{"compound": "W(110) (clean surface)", "system": "surface W atom (bonded to H and 10 W, and to 2 C of the adsorbate; 0.1 Å above the adsorbate-free surface's top heavy atom) beside reacted acetic acid (split into C2H4O (on W) and O (on W)), surface coverage 0.88 nm⁻²", "method": "r2SCAN ΔSCF on r2SCAN+rVV10 geometries", "remark": "its lab check passed, but had no case like this; other products may be lower", "tungsten 4f7/2 electron binding energy below the Fermi level after calibration against a single experimental peak [eV]": 31.25, "W 4f7/2 core-level shift with respect to the substrate line [eV]": -0.14, "W 4f7/2 initial-state shift vs. the substrate line [eV]": 0.02, "final-state (screening) contribution to the W 4f7/2 binding energy shift from the substrate line [eV]": -0.16}